DFT results

r2SCAN with HSE06 band edges predicts that PdGa5 in contact with 6H-SiC(0001) (remark: this method failed its lab check) has an electron barrier of 1.24 eV and a hole barrier of 1.67 eV.
r2SCAN+rVV10 with HSE06 band edges gives the cubic CdSe(110)/CdZnTe2(112) [zincblende (110)] heterojunction (remark: not checked against measurements) a valence offset (film less substrate) of -0.82 eV and a conduction offset (film less substrate) of -0.96 eV.
r2SCAN+rVV10 predicts that Fm-3m LaH2(111) on Fm-3m CaF2(111) (remark: this method failed a lab check: work of separation) has a work of separation of 1.11 J/m².
r2SCAN gives LaGa2 on 4H-SiC(000-1) an interface energy of 1.78 J/m².